formula  case  method  remark  result
carbon on the oxygen site with added hydrogen near the interface of a-HfO₂ on a-InGaZn₄O₇  depth in a-HfO₂ = 0.2 Å, relative to interface 1  HISS  one site in one model; includes a wider rearrangement of the stack; an unsure charge correction; its depth differs with its charge; the passivant doesn't stay bonded at the defect; not checked against measurements  passivation reaction energy (negative if exothermic) exchanging atoms with H2 molecules (Fermi level at mid-gap of amorphous InGaZn4O7) -1.24 eV
V_O–2H complex near the Al₂O₃/GaN(0001) interface  a-Al₂O₃/GaN(0001) Ga-face, interface 1, 0.8 Å into the a-Al₂O₃  HISS  one site in one model; a lower structure may be missing; not checked against measurements  passivation reaction energy (negative if exothermic) exchanging atoms with H2 molecules (Fermi level at mid-gap of GaN) -0.71 eV
V_O + 2H defect close to the β-Ga₂O₃(-201)/amorphous SiO₂ interface  interface 1, 1.0 Å deep in β-Ga₂O₃  r2SCAN meta-GGA  one site in one model; includes a wider rearrangement of the stack; its depth differs with its charge; not checked against measurements  passivation reaction energy (negative if exothermic) exchanging atoms with H2 molecules (Fermi level at mid-gap of β-Ga2O3) -0.70 eV
an O vacancy with added H near the interface of amorphous HfO2 on amorphous In2O3  0.0 Å into the amorphous HfO2 from interface 1  HSE06 hybrid DFT  one site in one model; the defect moves or rebonds away from this site; a lower structure may be missing; the passivant doesn't stay bonded at the defect; its depth differs with its charge; not checked against measurements  passivation reaction energy (negative if exothermic) exchanging atoms with H2 molecules (Fermi level at mid-gap of amorphous In2O3) -1.94 eV
an O vacancy with added 2 H near the interface of amorphous ZrO2 on amorphous SiO2  0.3 Å into the amorphous ZrO2 from interface 1  HSE06 hybrid DFT  one site in one model; a lower structure may be missing; the passivant doesn't stay bonded at the defect; a nearby site is lower; a lower state of another sort isn't counted; an unsure charge correction; not checked against measurements  passivation reaction energy (negative if exothermic) exchanging atoms with H2 molecules (Fermi level at mid-gap of amorphous ZrO2) -0.63 eV
B on Si's site with added H near the interface of nitrided SiO2 on the polar faces of 4H-SiC  3.7 Å into the 4H-SiC from interface 1, the Si face, (0001), of 4H-SiC against nitrided SiO2  r2SCAN meta-GGA  one site in one model; not checked against measurements  passivation reaction energy (negative if exothermic) exchanging atoms with H2 molecules (Fermi level at mid-gap of 4H-SiC) -0.86 eV
an O vacancy with added 2 H near the interface of Al2SiO5 on GaN(0001)  0.8 Å into the amorphous Al2SiO5 from interface 1, the Ga face, (0001), of GaN against Al2SiO5  r2SCAN meta-GGA  one site in one model; a lower structure may be missing; not checked against measurements  passivation reaction energy (negative if exothermic) exchanging atoms with H2 molecules (Fermi level at mid-gap of GaN) -1.44 eV
O dangling bond (backed by one Si) with added H near the interface of amorphous SiO2 on monolayer MoS2  depth in a-SiO₂ = 2.4 Å, relative to interface 2  HSE06+D3(BJ)  one site in one model; a lower structure may be missing; this method missed its lab check  passivation reaction energy (negative if exothermic) exchanging atoms with H2 molecules (Fermi level at mid-gap of monolayer MoS2) -2.73 eV
V_O–2H complex near the Si₄O₅N₂/Si(001) interface  depth in a-Si₄O₅N₂ = 4.7 Å, relative to interface 1  r2SCAN meta-GGA  one site in one model; its depth differs with its charge; not checked against measurements  passivation reaction energy (negative if exothermic) exchanging atoms with H2 molecules (Fermi level at mid-gap of Si) -2.63 eV
an S vacancy with added H near the interface of amorphous HfO2 on monolayer MoS2  1.5 Å into the monolayer MoS2 from interface 1  HSE06+D3(BJ)  one site in one model; the passivant doesn't stay bonded at the defect; its depth differs with its charge; not checked against measurements  passivation reaction energy (negative if exothermic) exchanging atoms with H2 molecules (Fermi level at mid-gap of monolayer MoS2) -1.62 eV
tungsten on the zinc site with added hydrogen near the interface of a-Al₂O₃ on a-InGaZn₄O₇  depth in a-Al₂O₃ = 0.0 Å, relative to interface 1  HISS  one site in one model; the passivant doesn't stay bonded at the defect; its depth differs with its charge; not checked against measurements  passivation reaction energy (negative if exothermic) exchanging atoms with H2 molecules (Fermi level at mid-gap of amorphous InGaZn4O7) -1.04 eV
an N dangling bond (backed by two Si) with added H near the interface of Si3N4 on the polar faces of Al0.25Ga0.75N  2.8 Å into the amorphous Si3N4 from interface 1, the metal face, (0001), of Al0.25Ga0.75N against Si3N4  HSE06 hybrid DFT  one site in one model; a lower structure may be missing; not checked against measurements  passivation reaction energy (negative if exothermic) exchanging atoms with H2 molecules (Fermi level at mid-gap of Al0.25Ga0.75N) -2.18 eV